{"compound": "AlB₃N₃Sb", "space_group": "#44", "method": "MS2", "calculated lowest direct bandgap [eV]": 2.023}
{"compound": "SnSi₂C₃", "space_group": "#119", "system": "-1.2% biaxial strain in the (001) plane", "method": "HSE06@PBE", "calculated lowest direct bandgap [eV]": 2.658}
{"compound": "cubic LaAlO₃", "space_group": "#221", "system": "-3% uniaxial strain along [110]", "method": "GW (G0W0 from PBE)", "calculated lowest direct bandgap [eV]": 4.612, "experimental value": "unstrained LaAlO3 (perovskite, R-3c): band gap = 5.6 eV"}
{"compound": "ordered Hf₀.₅Ti₀.₅O₂", "space_group": "#14", "method": "WC", "calculated lowest direct bandgap [eV]": 2.124}